cubic antiperovskite Ca3PN(110)/tetragonal InGaAs2(112) [zincblende (110)] junction / r2SCAN+rVV10 with HSE06 band edges / valence band discontinuity ΔEv (positive if higher in Ca3PN): 0.529 eV / conduction band discontinuity ΔEc (positive if higher in Ca3PN): 1.59 eV
cubic InAs(110)/cubic AlP(110) interface / r2SCAN+rVV10 / work of separation: 0.840 J/m² / shortest interatomic distance across the interface: 2.35 Å / interface dipole (ID): -0.108 eV